{"compound": "trigonal ordered Mg₀.₅Cd₀.₅Te", "space_group": "P3m1, trigonal", "method": "r²SCAN", "a [Å]": 4.604, "lattice constant c [Å]": 7.519, "density [g/cm^3]": 4.715, "average distance from each atom to its closest neighbor [Å]": 2.810, "shortest interatomic distance d_min [Å]": 2.800}
{"compound": "monoclinic Sn₂CdO₃(100) surface", "space_group": "C2/m, monoclinic", "system": "4.6 Å film", "method": "vdW-DF-C09", "theoretical lowest direct band-gap energy E_dir [eV]": 0.991}
{"compound": "monoclinic ordered AlTe₀.₂₅Se₀.₃₇₅S₀.₃₇₅", "space_group": "Cm, monoclinic", "system": "2D form, 2 layers", "method": "SCAN", "theoretical lowest direct band-gap energy E_dir [eV]": 1.571}
{"compound": "EuY2Se4", "space_group": "I-42d", "system": "Sr substituting for Y, 1 in 8", "method": "GGA-PBE", "net spin magnetization integrated over the cell [μB]": 27, "maximum local spin moment [μB]": 6.651}
{"compound": "HfTiS2Se2", "space_group": "Pm", "system": "sheet, 2 layers", "method": "DFT-LDA", "work function [eV]": 5.80}
{"compound": "rhombohedral WNbS₄", "space_group": "R3m, rhombohedral", "system": "Ta-on-Nb substitution, 1 in 4", "method": "GFN1-xTB (tight binding)", "near-Fermi-level density of states (DOS, window half-width ≈ 0.4 eV) [states/eV per atom]": 0.464}
{"compound": "MnSe", "space_group": "R-3m", "system": "neutral N interstitial, 28-atom cell, Mn-rich", "method": "PET-OMat-S (machine-learned potential)", "defect formation energy [eV]": 1.34}
{"compound": "hexagonal BAs", "space_group": "P6₃/mmc, hexagonal", "system": "2D form, 1 layer", "method": "rev-vdW-DF2", "average distance from each atom to its closest neighbor [Å]": 1.956, "z_max − z_min of the atomic positions [Å]": 0.000, "a [Å]": 3.387}